AlPdLi$_2$ in F$\bar{4}$3m, r2SCAN-relaxed structure by LAK + Boltzmann transport with a constant relaxation time (remark: the same calculation in r2SCAN missed its lab check on Hall coefficients for a constant mean free path; the mean Hall coefficient's sign depends on the scattering that is assumed) -> initial slope dρ_H/dB of the ordinary Hall resistivity at 295 K (negative if electron-like) 0.416 ×10⁻¹⁰ m³/C
strontium subnitride in R$\bar{3}$m by PBEsol + Boltzmann transport with electron-phonon scattering (remark: the same calculation in r2SCAN missed its lab check on Hall coefficients for a constant mean free path; without dispersion, so weakly bound layers or chains may lie too far apart; so anisotropic that a polycrystal's value can lie far from the mean) -> ordinary Hall coefficient for B ∥ a and ω$_{cτ}$ ≪ 1 at 295 K (R$_H$ < 0 for electrons) -8.21 ×10⁻¹⁰ m³/C, low-field ordinary Hall coeff. (295 K, B ∥ c, n-type negative) -5.68 ×10⁻¹⁰ m³/C, ordinary ⟨R$_H$⟩ (295 K, B → 0, orientation average) -7.37 ×10⁻¹⁰ m³/C, 295 K Hall mobility calculated from directional means (phonon scattering only) 81 cm²/Vs
GaNiY in Pnma, r2SCAN cell and atomic positions, with c > a > b by LAK + Boltzmann transport with a constant mean free path (remark: the same calculation in r2SCAN missed its lab check; a component's sign depends on the scattering that is assumed) -> ordinary Hall coefficient for B ∥ a and ω$_{cτ}$ ≪ 1 at 295 K (R$_H$ < 0 for electrons) -1.74 ×10⁻¹⁰ m³/C, low-field ordinary Hall constant at 295 K for a field applied along the b direction (positive if hole-like) -6.89 ×10⁻¹⁰ m³/C, low-field ordinary Hall coeff. (295 K, B ∥ c, n-type negative) -0.736 ×10⁻¹⁰ m³/C, ordinary ⟨R$_H$⟩ (295 K, B → 0, orientation average) -3.12 ×10⁻¹⁰ m³/C
NaTl in P63/mmc, r2SCAN structure by r2SCAN + Boltzmann transport with a constant relaxation time (remark: this method missed its lab check on Hall coefficients for a constant mean free path; so anisotropic that a polycrystal's value can lie far from the mean) -> ordinary Hall coefficient for B ∥ a and ω$_{cτ}$ ≪ 1 at 295 K (R$_H$ < 0 for electrons) -82.5 ×10⁻¹⁰ m³/C, low-field ordinary Hall coeff. (295 K, B ∥ c, n-type negative) -21.5 ×10⁻¹⁰ m³/C, ordinary ⟨R$_H$⟩ (295 K, B → 0, orientation average) -62.2 ×10⁻¹⁰ m³/C
PdTiSi in Pnma, r2SCAN cell and atomic positions, with c > a > b by HSE06 + Boltzmann transport with a constant mean free path (remark: the same calculation in r2SCAN missed its lab check; a component's sign depends on the scattering that is assumed) -> ordinary Hall coefficient for B ∥ a and ω$_{cτ}$ ≪ 1 at 295 K (R$_H$ < 0 for electrons) 43.9 ×10⁻¹⁰ m³/C, low-field ordinary Hall constant at 295 K for a field applied along the b direction (positive if hole-like) 134 ×10⁻¹⁰ m³/C, low-field ordinary Hall coeff. (295 K, B ∥ c, n-type negative) 40.8 ×10⁻¹⁰ m³/C, ordinary ⟨R$_H$⟩ (295 K, B → 0, orientation average) 73.0 ×10⁻¹⁰ m³/C
In$_4$IrBa in Pmma, structure optimized with r2SCAN, axes chosen so that a > c > b by PBEsol + Boltzmann transport with a constant relaxation time (remark: the same calculation in r2SCAN missed its lab check on Hall coefficients for a constant mean free path) -> ordinary Hall coefficient for B ∥ a and ω$_{cτ}$ ≪ 1 at 295 K (R$_H$ < 0 for electrons) 10.5 ×10⁻¹⁰ m³/C, low-field ordinary Hall constant at 295 K for a field applied along the b direction (positive if hole-like) 15.8 ×10⁻¹⁰ m³/C, low-field ordinary Hall coeff. (295 K, B ∥ c, n-type negative) 8.08 ×10⁻¹⁰ m³/C, ordinary ⟨R$_H$⟩ (295 K, B → 0, orientation average) 11.5 ×10⁻¹⁰ m³/C
Re$_3$N in P$\bar{6}$m2, r2SCAN-relaxed structure by r2SCAN+SOC + Boltzmann transport with a constant mean free path (remark: the same calculation in r2SCAN missed its lab check) -> ordinary Hall coefficient for B ∥ a and ω$_{cτ}$ ≪ 1 at 295 K (R$_H$ < 0 for electrons) 0.238 ×10⁻¹⁰ m³/C, low-field ordinary Hall coeff. (295 K, B ∥ c, n-type negative) -1.89 ×10⁻¹⁰ m³/C, ordinary ⟨R$_H$⟩ (295 K, B → 0, orientation average) -0.472 ×10⁻¹⁰ m³/C
TiRe in Pm-3m, r2SCAN structure by r2SCAN + Boltzmann transport with a constant mean free path (remark: this method missed its lab check) -> initial slope dρ_H/dB of the ordinary Hall resistivity at 295 K (negative if electron-like) 1.71 ×10⁻¹⁰ m³/C
Ga$_7$Rb in R$\bar{3}$m, r2SCAN-relaxed structure by PBEsol + Boltzmann transport with a constant mean free path (remark: the same calculation in r2SCAN missed its lab check; a component's sign depends on the scattering that is assumed; so anisotropic that a polycrystal's value can lie far from the mean) -> ordinary Hall coefficient for B ∥ a and ω$_{cτ}$ ≪ 1 at 295 K (R$_H$ < 0 for electrons) -59.4 ×10⁻¹⁰ m³/C, low-field ordinary Hall coeff. (295 K, B ∥ c, n-type negative) -16.8 ×10⁻¹⁰ m³/C, ordinary ⟨R$_H$⟩ (295 K, B → 0, orientation average) -45.2 ×10⁻¹⁰ m³/C
Li2Pd in P6/mmm, r2SCAN structure by PBEsol + Boltzmann transport with a constant mean free path (remark: the same calculation in r2SCAN missed its lab check; the lattice has imaginary phonons at 295 K in one or more functionals; so anisotropic that a polycrystal's value can lie far from the mean) -> ordinary Hall coefficient for B ∥ a and ω$_{cτ}$ ≪ 1 at 295 K (R$_H$ < 0 for electrons) -1.69 ×10⁻¹⁰ m³/C, low-field ordinary Hall coeff. (295 K, B ∥ c, n-type negative) -3.39 ×10⁻¹⁰ m³/C, ordinary ⟨R$_H$⟩ (295 K, B → 0, orientation average) -2.26 ×10⁻¹⁰ m³/C
Cu$_2$SrSb$_2$ in P4/nmm, r2SCAN-relaxed structure by r2SCAN + Boltzmann transport with a constant mean free path (remark: this method missed its lab check; so anisotropic that a polycrystal's value can lie far from the mean) -> ordinary Hall coefficient for B ∥ a and ω$_{cτ}$ ≪ 1 at 295 K (R$_H$ < 0 for electrons) 7.02 ×10⁻¹⁰ m³/C, low-field ordinary Hall coeff. (295 K, B ∥ c, n-type negative) 2.57 ×10⁻¹⁰ m³/C, ordinary ⟨R$_H$⟩ (295 K, B → 0, orientation average) 5.54 ×10⁻¹⁰ m³/C
hexagonal Mg2Ni in P6222, r2SCAN structure by r2SCAN + Boltzmann transport with a constant mean free path (remark: this method missed its lab check; the mean Hall coefficient's sign depends on the scattering that is assumed; the bands' parts of the mean Hall coefficient nearly cancel, so unequal scattering could change even its sign) -> ordinary Hall coefficient for B ∥ a and ω$_{cτ}$ ≪ 1 at 295 K (R$_H$ < 0 for electrons) -0.953 ×10⁻¹⁰ m³/C, low-field ordinary Hall coeff. (295 K, B ∥ c, n-type negative) -2.72 ×10⁻¹⁰ m³/C, ordinary ⟨R$_H$⟩ (295 K, B → 0, orientation average) -1.54 ×10⁻¹⁰ m³/C
BaPd4B in Pnma, r2SCAN structure, axes b < a < c by PBEsol + Boltzmann transport with a constant mean free path (remark: the same calculation in r2SCAN missed its lab check; the mean Hall coefficient's sign depends on the scattering that is assumed; so anisotropic that a polycrystal's value can lie far from the mean) -> ordinary Hall coefficient for B ∥ a and ω$_{cτ}$ ≪ 1 at 295 K (R$_H$ < 0 for electrons) 13.8 ×10⁻¹⁰ m³/C, low-field ordinary Hall constant at 295 K for a field applied along the b direction (positive if hole-like) -2.49 ×10⁻¹⁰ m³/C, low-field ordinary Hall coeff. (295 K, B ∥ c, n-type negative) -7.41 ×10⁻¹⁰ m³/C, ordinary ⟨R$_H$⟩ (295 K, B → 0, orientation average) 1.29 ×10⁻¹⁰ m³/C
LuCoGa5 in P4/mmm, r2SCAN structure by HSE06 + Boltzmann transport with a constant mean free path (remark: the same calculation in r2SCAN missed its lab check; the mean Hall coefficient's sign depends on the scattering that is assumed) -> ordinary Hall coefficient for B ∥ a and ω$_{cτ}$ ≪ 1 at 295 K (R$_H$ < 0 for electrons) 2.92 ×10⁻¹⁰ m³/C, low-field ordinary Hall coeff. (295 K, B ∥ c, n-type negative) -2.26 ×10⁻¹⁰ m³/C, ordinary ⟨R$_H$⟩ (295 K, B → 0, orientation average) 1.20 ×10⁻¹⁰ m³/C
CuHfGe$_2$ in P4/nmm, r2SCAN-relaxed structure by r2SCAN+SOC + Boltzmann transport with a constant mean free path (remark: the same calculation in r2SCAN missed its lab check) -> ordinary Hall coefficient for B ∥ a and ω$_{cτ}$ ≪ 1 at 295 K (R$_H$ < 0 for electrons) 5.43 ×10⁻¹⁰ m³/C, low-field ordinary Hall coeff. (295 K, B ∥ c, n-type negative) 1.68 ×10⁻¹⁰ m³/C, ordinary ⟨R$_H$⟩ (295 K, B → 0, orientation average) 4.18 ×10⁻¹⁰ m³/C
InLa$_2$Si$_2$ in Pbam, structure optimized with r2SCAN, axes chosen so that b > a > c by r2SCAN + Boltzmann transport with a constant mean free path (remark: this method missed its lab check; a component's sign depends on the scattering that is assumed; so anisotropic that a polycrystal's value can lie far from the mean) -> ordinary Hall coefficient for B ∥ a and ω$_{cτ}$ ≪ 1 at 295 K (R$_H$ < 0 for electrons) 2.81 ×10⁻¹⁰ m³/C, low-field ordinary Hall constant at 295 K for a field applied along the b direction (positive if hole-like) 3.40 ×10⁻¹⁰ m³/C, low-field ordinary Hall coeff. (295 K, B ∥ c, n-type negative) 30.1 ×10⁻¹⁰ m³/C, ordinary ⟨R$_H$⟩ (295 K, B → 0, orientation average) 12.1 ×10⁻¹⁰ m³/C